{"formula": "Ge(111) with a full layer of H, one on each top Ge atom", "case": "etch step (*Ge)2GeI2 + I2(g) → (*Ge)GeI3 + *GeI (I2 breaking the Ge-Ge back bond; once the site has reacted with 1 HI), cell area 1.25 nm²", "xc": "rev-vdW-DF2//r²SCAN+rVV10", "remark": "not checked against measurements", "E_ads before reaction (negative = bound) [eV]": -0.62}
{"formula": "non-crystalline SiO2 with 4.1 surface OH per nm²", "case": "reaction O-Si(OMe)3* + H2O → O-Si(OH)(OMe)2* + MeOH (co-reactant's ligand exchange; following O-H* + Si(OMe)4 → O-Si(OMe)3* + MeOH; the grafted Si is bonded to one O of the surface), surface supercell of 1.45 nm²", "xc": "RPBE//r²SCAN+rVV10", "remark": "not checked against measurements; one patch of a glass that a learned potential made", "E_ads before reaction (negative = bound) [eV]": -0.14, "energy of reaction between isolated reactants and isolated products [eV]": 0.06, "energy of reaction from isolated reactants to isolated products, at the best site identified [eV]": -0.19, "reaction energy excluding product desorption (separated reactants to adsorbed products) [eV]": 0.09, "desorption energy of the volatile product [eV]": -0.04}
{"formula": "Si(100)-(2×1), with one OH and one H on each dimer, and every OH on the same side of the row", "case": "reaction O-H* + Si2Cl6 → O-Si(SiCl3)Cl2* + HCl (first ligand exchange; SiCl3 = trichlorosilyl), 1.18 nm² cell", "xc": "RPBE//r²SCAN+rVV10", "remark": "not checked against measurements", "adsorption energy E_ads of the reactant (negative = exothermic) [eV]": 0.64, "E(separated products) − E(separated reactants) [eV]": 0.06, "energy change on going from infinitely separated reactants to surface-bound products, before any desorb [eV]": 0.64, "energy of desorption of the volatile reaction product [eV]": -0.58}